{"formula": "NbAs2 (niobium diarsenide)", "sg": "C2/m", "xc": "r2SCAN", "mean distance from As to its nearest neighbour [Å]": 2.578}